formula  case  theory  remark  change in apparent activation energy relative to the clean surface, both measured from the gas phase [eV]
reaction Mo((CH3)3CN)2(N(CH3)2)2* + O* → Mo(CH3C(CH2)(CH3)N)((CH3)3CN)(N(CH3)2)2* + OH* on Mo(110) precovered with 4.6 O per nm²  A = 1.75 nm²  r²SCAN+rVV10//rev-vdW-DF2  the same calculation in rev-vdW-DF2 missed its lab check on clean surfaces' barriers; the clean surface's cell may differ in width  1.00
reaction Ru(cymene)(chd)* → Ru(cyclo[C(CH(CH3)2)CHCHC(CH2)CHCH])(chd)* + H* on Ru(0001) precovered with 3.8 NH per nm²  1.59 nm² cell, chd: 1,3-cyclohexadiene, cymene: p-cymene  r²SCAN+rVV10//rev-vdW-DF2  the same calculation in rev-vdW-DF2 missed its lab check on clean surfaces' barriers; it binds differently on the clean surface  0.84